{"compound": "LaYAgAl", "space_group": "F-43m", "method": "revTPSS", "density of states within about 0.4 eV of the Fermi level [states/eV per atom]": 0.914}
{"compound": "Ir1 O4 Ti1(110) surface", "space_group": "#109", "system": "slab thickness = 9.3 Å", "method": "r²SCAN+rVV10", "computed band gap [eV]": 0.2}
{"compound": "HfTa4VC4", "space_group": "P2/m", "system": "N substituting for C (next to 2 Hf, 3 Ta and 1 V), 1 in 16", "method": "PBEsol", "substitution energy [eV]": -1.3}
{"compound": "La3ScO6", "space_group": "Amm2", "system": "(010) surface, 14.0 Å film", "method": "HSE12s+SOC", "remark": "doubtful: it includes the strain energy of another functional's geometry", "surface energy [J/m²]": 1.6}
{"compound": "Ca1 Cu1 Sb1", "space_group": "#194", "method": "PBEsol", "density of states within about 0.4 eV of the Fermi level [states/eV per atom]": 0.173}
{"compound": "N1 S1 Sc2", "space_group": "#194", "method": "PBEsol", "elastic constant C33 [GPa]": 305.8, "elastic constant C44 [GPa]": 121.7, "Poisson's ratio (Hill average)": 0.207, "longitudinal speed of sound in a polycrystal [km/s]": 8.593, "transverse speed of sound in a polycrystal [km/s]": 5.222, "elastic Debye temperature [K]": 713.6}
{"compound": "Na2ThAs2", "space_group": "P-3m1", "system": "neutral As vacancy, 45-atom cell", "method": "LDA", "remark": "doubtful", "net spin moment of the cell [μB]": 0.008, "largest spin moment on one atom [μB]": 0.000}
{"compound": "Au1 B2 Zr2(110) surface", "space_group": "#65", "system": "slab thickness = 12.2 Å", "method": "PBEsol", "density of states within about 0.2 eV of the Fermi level [states/eV per atom]": 0.479}
{"compound": "Cs4 O4 Ru1(100) surface", "space_group": "#87", "system": "slab thickness = 4.3 Å", "method": "HSE06", "remark": "not the ground state", "net moment [μB per atom]": 0.2}
{"compound": "TiZrCN", "space_group": "R3m", "system": "Se substituting for N, 1 in 7", "method": "SevenNet-0 (machine-learned potential)", "substitution energy [eV]": 2.8}
{"compound": "Ga2 Hf5 Sb1", "space_group": "#69", "system": "tin incorporated on the antimony sublattice, 1/4 substitution", "method": "PBEsol", "substitution energy [eV]": 0.5}
{"compound": "NiTi2O5", "space_group": "Cmcm", "method": "PBEsol", "largest spin moment on one atom [μB]": 1.509}
{"compound": "Po1 Y1", "space_group": "#225", "system": "neutral yttrium vacancy, cell size N_atoms = 32", "method": "r2SCAN", "density of states within about 0.4 eV of the Fermi level [states/eV per atom]": 0.613}
{"compound": "HfZr5In4", "space_group": "P4/mmm", "system": "(110) surface, 8.8 Å film", "method": "r2SCAN", "work function [eV]": 3.9}
{"compound": "Bi1 Sn3 Te4", "space_group": "#166", "method": "PET-OMAD-S (machine-learned potential)", "volume [Å³ per atom]": 31}
{"compound": "LuH2O2Cl", "space_group": "P21/m", "system": "neutral Lu vacancy, 24-atom cell, from the pure elements", "method": "r2SCAN", "defect formation energy [eV]": 14.4}